First-principles data

Formula & Space group & Case & Method & Remark & Result \\
\hline
PtNi$_{3}$Si$_{5}$ & P3m1 & neutral vacant Ni site (next to 4 Si), calculated in a cell of 36 atoms & HSE06 & - & density of states N(E) averaged over approximately E$_{F}$ ± 0.4 eV 0.219 states/eV per atom \\
VW$_{4}$Si$_{10}$ & Fmmm & neutral vacant Si site (next to 5 Si, 1 V and 4 W), calculated in a cell of 45 atoms & r2SCAN+rVV10+SOC & - & density of states N(E) averaged over approximately E$_{F}$ ± 0.4 eV 0.316 states/eV per atom \\
RuPt4NiGe4 & Amm2 & neutral Pt vacancy (site 2 of 2), 30-atom cell & HSE06 & - & density of states N(E) averaged over approximately E$_{F}$ ± 0.4 eV 0.354 states/eV per atom \\
Ti$_{3}$IrRhIn$_{3}$ & P$\bar{6}$ & neutral antisite Rh on the In sublattice, calculated in a cell of 24 atoms & HSE06 & - & density of states N(E) averaged over approximately E$_{F}$ ± 0.4 eV 0.415 states/eV per atom \\
orthorhombic Cu$_{2}$GeSe$_{3}$ & - & Se-site Cl (next to 3 Cu and 1 Ge), 1 out of 15 & HSE06 & - & density of states N(E) averaged over approximately E$_{F}$ ± 0.4 eV 0.214 states/eV per atom \\
TiCu$_{2}$Al & Fm$\bar{3}$m & Ti-site Hf, 1 out of 8 & LDA & - & density of states N(E) averaged over approximately E$_{F}$ ± 0.4 eV 0.439 states/eV per atom \\
Hf$_{2}$NiCu$_{3}$Al$_{2}$ & P3m1 & - & optB88-vdW & - & density of states N(E) averaged over approximately E$_{F}$ ± 0.4 eV 0.440 states/eV per atom \\
Y$_{2}$FeIrGa$_{4}$ & Amm2 & neutral antisite Ir on the Y sublattice (next to 2 Fe, 10 Ga, 3 Ir and 2 Y), calculated in a cell of 32 atoms & PBEsol & not the ground state & density of states N(E) averaged over approximately E$_{F}$ ± 0.4 eV 0.684 states/eV per atom; spin polarisation of the electronic states near the Fermi level -30.67 %; cell spin magnetic moment 6.213 μ_B; largest local spin magnetic moment μ$_{spin}$ 1.749 μ_B \\
Ti$_{2}$TaNbC$_{4}$ & I4/mmm & - & rev-vdW-DF2 & - & density of states N(E) averaged over approximately E$_{F}$ ± 0.4 eV 0.302 states/eV per atom \\
LaSnBi$_{2}$ & P4/mmm & neutral antisite Bi on the Sn sublattice, calculated in a cell of 32 atoms & r²SCAN & - & density of states N(E) averaged over approximately E$_{F}$ ± 0.4 eV 0.588 states/eV per atom \\
LaNiAl & P2$_{1}$/c & Al-site Cd, 1 out of 8 & r²SCAN & - & density of states N(E) averaged over approximately E$_{F}$ ± 0.4 eV 0.564 states/eV per atom \\
Mg$_{14}$GaSn & P4/mmm & - & LDA & - & density of states N(E) averaged over approximately E$_{F}$ ± 0.4 eV 0.411 states/eV per atom \\